- Ta4WRu (No. 123): PET-OMat-S (machine-learned potential) volume 17.1 A^3/atom